First-principles data

* Zr3P2S3 in P-62m, no. 189, -0.5% uniaxial deformation along [0001]: GGA-PBEsol lattice parameter a 7.066 Å, length of lattice vector c 3.525 Å, ρ 4.704 g/cm^3, average nearest-neighbor distance ⟨dNN⟩ 2.552 Å, shortest center-to-vertex distance in the Zr coordination polyhedron 2.474 Å, largest Zr–ligand distance in the first coordination shell 2.785 Å